Calculated properties

## CdZnSn2O6 [R3], R3 order with 54% unlike pairs
MACE-MPA-0 (machine-learned potential) results
formation energy from the elements: -1.6 eV/atom

## strontium zirconium niobium oxide (Sr₂ZrNbO₆) [P4/mmm]
r²SCAN+rVV10 results
formation energy from the elements: -3.4 eV/atom

## calcium lead titanium oxide (CaPbTi₂O₆) [Pmm2]
r²SCAN results
formation energy from the elements: -3.0 eV/atom

## Li₂TaPO₆ [R3̄]
GGA-PBE results
formation energy from the elements: -2.3 eV/atom

## lithium gold oxide (Li₃AuO₃) [P4₂/mnm]
GGA-PBE results
formation energy from the elements: -1.4 eV/atom

## Lu8O8STe3 [P4/mmm]
MACE-MPA-0 (machine-learned potential) results
formation energy from the elements: -3.1 eV/atom

## Ag-Zr compound AgZr₂ [Cmmm]
GGA-PBE results
formation energy from the elements: 0.0 eV/atom

## tungsten molybdenum oxide (WMoO₄) [Cmmm]
DFT-LDA results
formation energy from the elements: -2.4 eV/atom

## Cd₂HfGeO₆ [R3]
PBE+rVV10L results
remark: doubtful: it includes the strain energy of another functional's geometry
formation energy from the elements: -2.0 eV/atom

## Au-In-Sn compound AuInSn [F4̄3m]
GGA-PBEsol results
formation energy from the elements: -0.2 eV/atom

## Sn4PbGe3 [Pm]
GGA-PBEsol results
formation energy from the elements: 0.1 eV/atom

## Zr3In2Ga3 [P-6m2]
PET-OMat-S (machine-learned potential) results
formation energy from the elements: -0.3 eV/atom

## potassium scandium titanium oxide (KScTi₂O₆) [Pmm2]
GGA-PBE results
formation energy from the elements: -3.0 eV/atom

## zinc metasilicate [Ibam], C2/c before relaxation
GGA-PBEsol results
remark: doubtful: it includes the strain energy of another functional's geometry
formation energy from the elements: -2.2 eV/atom
lab value: ZnSiO3 (phase not stated): formation enthalpy -1260 kJ/mol (298 K)

## Cd4S3Te [P3m1]
PBEsol+D3 results
formation energy from the elements: -0.6 eV/atom

## Ba3ReH7 [P63/mmc]
rVV10 results
remark: doubtful: it includes the strain energy of another functional's geometry
formation energy from the elements: -0.4 eV/atom

## barium vanadium phosphide (Ba₃VP₃) [P2₁/c]
GGA-PBE results
formation energy from the elements: -0.9 eV/atom

## zirconium aluminum carbide (Zr₅Al₂C₃) [R3̄m]
PET-MAD-S 1.6 (machine-learned potential) results
formation energy from the elements: -0.8 eV/atom

## Ge₆SSe₂Te₃ [C2/m]
DFT-LDA results
remark: doubtful: it includes the strain energy of another functional's geometry
formation energy from the elements: -0.1 eV/atom

## Al₄AsPO₃ [P6̄m2]
PBE+D3(BJ) results
remark: doubtful: it includes the strain energy of another functional's geometry
formation energy from the elements: -1.1 eV/atom

## WReSSe₃ [P3m1]
DFT-LDA results
formation energy from the elements: -0.4 eV/atom

## In₃GaAs₂Bi₂ [P4̄m2]
LAK results
remark: doubtful: it includes the strain energy of another functional's geometry
formation energy from the elements: -0.3 eV/atom

## Ca-Cd compound CaCd₂ [I4/mmm]
GGA-PBEsol results
formation energy from the elements: -0.3 eV/atom

## gold antimonide (AuSb₃) [P4/mmm]
optB88-vdW results
remark: doubtful: it includes the strain energy of another functional's geometry
formation energy from the elements: 0.1 eV/atom

## Si₄C₃Ge [P4̄m2]
PET-OMAD-S (machine-learned potential) results
formation energy from the elements: 0.0 eV/atom

## lead bismuth tantalum oxide (Pb₂BiTaO₆) [Fm3̄m]
WC results
remark: doubtful: it includes the strain energy of another functional's geometry
formation energy from the elements: -1.6 eV/atom

## manganese iron bromide (MnFeBr₆) [R3]
PET-OMat-S (machine-learned potential) results
remark: doubtful: it includes the strain energy of another functional's geometry
formation energy from the elements: -0.7 eV/atom

## titanium vanadium oxide (TiVO₄) [Cm]
GGA-PBE results
formation energy from the elements: -2.7 eV/atom

## hafnium tantalum carbide (HfTaC) [P3m1]
SevenNet-l3i5 (machine-learned potential) results
formation energy from the elements: -0.6 eV/atom

## cubic cadmium peroxide
GGA-PBEsol results
formation energy from the elements: -0.6 eV/atom

## zirconium(IV) selenide [I4₁/amd]
LAK results
remark: doubtful: it includes the strain energy of another functional's geometry
formation energy from the elements: -1.3 eV/atom

## Ta-Nb-Bi compound TaNbBi₂ [Pc]
GGA-PBEsol results
formation energy from the elements: 0.4 eV/atom